DFT results

Task: estimate the r2SCAN with HSE06 band edges result for triclinic CaSi2O5.
Answer: p-type limit of E_F − E_V 1.14 eV

Task: estimate the r2SCAN with HSE06 band edges result for Pb2(BO3)Br (space group #150).
Answer: p-type limit of E_F − E_V 0.68 eV

Task: estimate the r2SCAN+rVV10 with HSE06 band edges result for YMgAlSe4 (space group Imma).
Answer: p-type limit of E_F − E_V 0.89 eV and n-type Fermi-level limit below the conduction band edge -0.42 eV

Task: estimate the r2SCAN+rVV10 with HSE06 band edges result for ordered Mg0.5Cd0.5Te (space group #31).
Answer: p-type limit of E_F − E_V -0.09 eV and n-type Fermi-level limit below the conduction band edge 0.08 eV

Q: What does r2SCAN+rVV10 with HSE06 band edges give for CaCdSn2Se4 (space group P2/m)?
A: The p-type limit of E_F − E_V is -0.37 eV and the n-type Fermi-level limit below the conduction band edge is 0.10 eV.

Q: What does r2SCAN+rVV10 with HSE06 band edges give for hexagonal antiperovskite Ba3SbN?
A: The p-type limit of E_F − E_V is 0.20 eV and the n-type Fermi-level limit below the conduction band edge is -0.39 eV.

Task: estimate the r2SCAN with HSE06 band edges result for P2Te2O9 (space group Cc).
Answer: p-type limit of E_F − E_V 1.24 eV

Task: estimate the r2SCAN with HSE06 band edges result for Lu6Ge4O17 (space group #13).
Answer: p-type limit of E_F − E_V 0.92 eV and n-type Fermi-level limit below the conduction band edge 1.13 eV

Q: What does r2SCAN with HSE06 band edges give for Ag2MgSnS4 (space group #82)?
A: The p-type limit of E_F − E_V is 0.47 eV and the n-type Fermi-level limit below the conduction band edge is 0.43 eV.

Task: estimate the r2SCAN with HSE06 band edges result for Bi6HfO8(PO4)2 (space group C2).
Answer: p-type limit of E_F − E_V 1.31 eV and n-type Fermi-level limit below the conduction band edge 0.90 eV

Task: estimate the r2SCAN+rVV10 with HSE06 band edges result for Ag2InAlTe4 (space group #82).
Answer: p-type limit of E_F − E_V -0.05 eV and n-type Fermi-level limit below the conduction band edge 0.59 eV

Q: What does r2SCAN with HSE06 band edges give for chalcopyrite ZnGeAs2 (space group I-42d)?
A: The p-type limit of E_F − E_V is -0.39 eV and the n-type Fermi-level limit below the conduction band edge is 0.03 eV.

Task: estimate the r2SCAN with HSE06 band edges result for CdGa4As4S (space group #160).
Answer: p-type limit of E_F − E_V -0.24 eV and n-type Fermi-level limit below the conduction band edge -0.17 eV

Q: What does r2SCAN+rVV10 with HSE06 band edges give for β-GeSe2 (space group P21/c) (remark: only lower bounds)?
A: The p-type limit of E_F − E_V is 0.01 eV and the n-type Fermi-level limit below the conduction band edge is -0.10 eV.

Task: estimate the r2SCAN with HSE06 band edges result for Li4Ca2MgSi2N6 (space group #12).
Answer: p-type limit of E_F − E_V 1.26 eV and n-type Fermi-level limit below the conduction band edge 1.67 eV

Task: estimate the r2SCAN with HSE06 band edges result for Sr2TiO(PO4)2 (space group Cc) (remark: only lower bounds).
Answer: p-type limit of E_F − E_V 1.77 eV and n-type Fermi-level limit below the conduction band edge -0.11 eV

Task: estimate the r2SCAN with HSE06 band edges result for MgBeO2 (space group Pna21) (remark: only lower bounds).
Answer: p-type limit of E_F − E_V 0.62 eV

Q: What does r2SCAN with HSE06 band edges give for ordered Ga0.25Al0.75N (space group #215)?
A: The p-type limit of E_F − E_V is 0.28 eV and the n-type Fermi-level limit below the conduction band edge is -0.67 eV.

Task: estimate the r2SCAN with HSE06 band edges result for Ca3Cu2Zn2As4 (space group #164).
Answer: p-type limit of E_F − E_V -0.90 eV and n-type Fermi-level limit below the conduction band edge 0.54 eV

Task: estimate the r2SCAN+rVV10 with HSE06 band edges result for Hg2BeTe3 (space group #36).
Answer: p-type limit of E_F − E_V -0.56 eV and n-type Fermi-level limit below the conduction band edge 0.34 eV

Q: What does r2SCAN with HSE06 band edges give for Sr2MgGe2O7 melilite (remark: only lower bounds)?
A: The p-type limit of E_F − E_V is 1.98 eV and the n-type Fermi-level limit below the conduction band edge is 0.41 eV.

Q: What does r2SCAN+rVV10 with HSE06 band edges give for PdSe2O5 (space group #15)?
A: The p-type limit of E_F − E_V is -0.27 eV and the n-type Fermi-level limit below the conduction band edge is 0.35 eV.

Q: What does r2SCAN with HSE06 band edges give for AgCu2PS4 (space group Pmn21) (remark: only lower bounds)?
A: The p-type limit of E_F − E_V is -0.95 eV and the n-type Fermi-level limit below the conduction band edge is 1.46 eV.

Q: What does r2SCAN with HSE06 band edges give for ordered MgSe0.5S0.5 (space group #156)?
A: The p-type limit of E_F − E_V is 0.33 eV and the n-type Fermi-level limit below the conduction band edge is -0.57 eV.

Task: estimate the r2SCAN with HSE06 band edges result for B2CS (space group #122).
Answer: p-type limit of E_F − E_V -0.32 eV and n-type Fermi-level limit below the conduction band edge 0.26 eV

Q: What does r2SCAN with HSE06 band edges give for cubic aluminum phosphide?
A: The p-type limit of E_F − E_V is -0.06 eV and the n-type Fermi-level limit below the conduction band edge is -1.05 eV.

Task: estimate the r2SCAN with HSE06 band edges result for Ba8Al10O5(BO3)12 (space group P-1) (remark: only lower bounds).
Answer: p-type limit of E_F − E_V 1.05 eV and n-type Fermi-level limit below the conduction band edge 0.77 eV

Q: What does r2SCAN with HSE06 band edges give for BaAgSeF (space group #129)?
A: The p-type limit of E_F − E_V is -0.63 eV and the n-type Fermi-level limit below the conduction band edge is 0.93 eV.

Q: What does r2SCAN+rVV10 with HSE06 band edges give for Cd4BeSe5 (space group #82)?
A: The p-type limit of E_F − E_V is -0.29 eV and the n-type Fermi-level limit below the conduction band edge is -0.50 eV.

Task: estimate the r2SCAN with HSE06 band edges result for X1-lanthanum oxyorthosilicate.
Answer: p-type limit of E_F − E_V 1.15 eV

Q: What does r2SCAN+rVV10 with HSE06 band edges give for cinnabar-type mercury selenide (space group #154)?
A: The p-type limit of E_F − E_V is -0.04 eV and the n-type Fermi-level limit below the conduction band edge is -0.09 eV.

Q: What does r2SCAN with HSE06 band edges give for beta-lithium phosphate (remark: only lower bounds)?
A: The p-type limit of E_F − E_V is 0.57 eV and the n-type Fermi-level limit below the conduction band edge is 1.64 eV.